Calculated properties

* ordered Hf0.5Ti0.5 [R-3m]: GGA-PBE E_form 0.12 eV atom⁻¹
* Bi2Mn2Al2O9 [Pbam]: PBE+U E_form -2.37 eV atom⁻¹
* ordered Al2Se1.5Te1.5 [P2/m]: DFT-LDA E_form -0.58 eV atom⁻¹
* Sn3AlN [Pm-3m]: LAK E_form 0.80 eV atom⁻¹
* Cs2Sn2Cl3Br3 [P-4m2]: PET-OMAD-S (machine-learned potential) E_form -1.40 eV atom⁻¹
* In2Ga3Al3N8 [Pm]: PET-OMAD-S (machine-learned potential) E_form -0.72 eV atom⁻¹
* Cd4SSe2Te [Pm]: PET-MAD-S 1.6 (machine-learned potential) E_form -0.71 eV atom⁻¹
* Hf2ZrWN4 [Cmmm]: GGA-PBEsol E_form -1.44 eV atom⁻¹
* Mn2ZnS3 [C2/m], ordered C2/m structure: GGA-PBEsol (remark: not the ground state) E_form -0.47 eV atom⁻¹
* CaF2-type cobalt disilicide: MACE-MPA-0 (machine-learned potential) E_form -0.49 eV atom⁻¹; vs experiment: formation enthalpy -103 kJ/mol, or -0.357 eV/atom
* ordered Hf0.5Ti0.5Te2 [P-3m1]: PBE+D3(BJ) E_form -0.75 eV atom⁻¹
* Li2PdAu [Fm-3m]: PET-OMat-S (machine-learned potential) E_form -0.52 eV atom⁻¹
* SnGe3C4 [C2/m]: PW91 (remark: doubtful: it includes the strain energy of another functional's geometry) E_form 0.64 eV atom⁻¹
* ZnMnTe2 [Pmmm]: GGA-PBEsol E_form -0.05 eV atom⁻¹
* WN (tungsten mononitride) [P6_3mc]: GGA-PBEsol E_form -0.21 eV atom⁻¹; vs experiment: WN (δ, WC-type, P-6m2): formation enthalpy -24.5 kJ/mol (298 K)
* Pb3HgS4 [R-3m]: PET-OMat-S (machine-learned potential) E_form -0.39 eV atom⁻¹